In-Ga-Zn oxide (amorphous, 1:2:1 metal atomic ratio), In atom (neighbours O at 2.07, 2.11, 2.13, 2.16 and 2.20 Å; nearest metal Zn at 2.97 Å; 4.69 Å from the defect) at an O vacancy (charge +1; the missing O was bonded to 2 Ga and 1 Zn; nearest metals Zn at 1.8 Å, Ga at 1.8 Å, Ga at 2.9 Å, Ga at 3.2 Å and Ga at 3.2 Å) by r2SCAN (remark: a learned potential made the glass; this form is never the stable one in HSE06) => net s spin on the atom (in its PAW sphere) 0.002 electrons, net p spin on the atom (in its PAW sphere) 0.002 electrons, net d spin on the atom (in its PAW sphere) 0.001 electrons
parallel bilayer of BN in Ab Ab stacking, under a vertical pressure of 8 GPa, sites lettered from the bottom, anions in capitals by rev-vdW-DF2 (remark: not checked against measurements; sensitive to the choice of valence shells) => energy (enthalpy) relative to Ab Bc stacking 93.86 meV per unit cell, interlayer spacing between the facing atomic planes 3.135 Å
the reaction CH3C(N)CHO* → CH3C(N)CO* + H* on Cu(111) by r2SCAN+rVV10//rev-vdW-DF2 (remark: the same calculation in rev-vdW-DF2 missed its lab check) => activation barrier from the adsorbed reactant 0.97 eV
CF3CN → CF2CN + F (gas phase), parent molecule: trifluoroacetonitrile by PBE0-D3(BJ)//ωB97X-D3(BJ) (remark: not checked against measurements) => bond dissociation energy at 0 K 4.79 eV
pair of neutral Na and Bi atoms in vacuum, lowest electronic state found, head-on collision, by centre-of-mass energy by scalar-relativistic PBE0 (remark: not checked against measurements) => distance of closest approach (at 300 eV) 0.798 Å, distance of closest approach (at 1000 eV) 0.556 Å, distance of closest approach (at 3000 eV) 0.3828 Å
16-formula-unit anatase TiO2 cell containing 1 Sr_Ti and 1 oxygen vacancy (V_O), lowest arrangement found, stress-free, space group Pm, the ideal anatase cell's axes a ≤ b by LDA (remark: not checked against measurements; includes local shifts around the defects) => mean polar displacement of Ti along a 0.013 Å, mean polar displacement of Ti along b 0.000 Å, mean polar displacement of Ti along c 0.035 Å
otherwise hydrogen-terminated 4H-SiC(000-1) surface with steps one bilayer high, reaction SiHCl3(g) → SiCl3* + H* (dissociative adsorption; SiCl3 goes to the C atom and H to the Si atom) at an atom of a step's edge and a top atom bonded to it (bare Si and bare C), 2.62 nm² cell by HSE06-D3(BJ)//r2SCAN+rVV10 (remark: r2SCAN+rVV10 missed its lab check on barriers) => activation barrier (from the adsorbed state) 0.22 eV, transition-state energy (relative to the separated reactants) -0.47 eV, reverse barrier 3.03 eV, overall barrier (largest rise from any state to a later one) 0.22 eV
Mo (molybdenum) (Im-3m, no. 229), Ti_Mo by PBEsol on r2SCAN geometries (remark: not checked against measurements) => solution energy (against bulk Ti) -0.92 eV